compound; space group; system; theory; remark; result; experimental value
WMoO6; P4cc; -; PBEsol; doubtful; minimum first-shell coordination distance d_min of W 1.750 Å; -
MoWS4; P-6m2; +1% biaxial strain in the (0001) plane; PET-MAD-S 1.6+D3(BJ) (machine-learned potential); -; lowest Γ-point phonon frequency excluding acoustic modes (imaginary reported as negative) 33.86 1/cm; -
zinc-blende boron phosphide; -; -; GLLB-SC; -; theoretical band gap 1.81 eV; band gap = 2.0 eV (zinc blende)
beta-silicon carbide; -; +2.4% uniaxial strain parallel to [001]; LDA; -; lowest Γ-point phonon frequency excluding acoustic modes (imaginary reported as negative) 785.4 1/cm; -